compound & symmetry & theory & net moment [μB/atom] \\
\hline
Cd2B2O5 & P-1 & HSE & 0.00 \\
ordered Hg$_{0.5}$Zn$_{0.5}$O & R$\bar{3}$m & HSE & 0.00 \\
La5Si3O & I4/mcm & r²SCAN & 0.12 \\
AcMn$_{2}$O$_{6}$ & P$\bar{3}$1m & r²SCAN & 0.56 \\
Sc7As2Te2 & Imm2 & r2SCAN+rVV10 & 0.00 \\
Mg$_{2}$(BO$_{3}$)F & Pnma & r²SCAN & 0.00 \\
SiTe & Cmc21 & vdW-DF-cx & 0.00 \\
Zn$_{2}$SiO$_{4}$ phase II & - & r2SCAN+rVV10 & 0.00 \\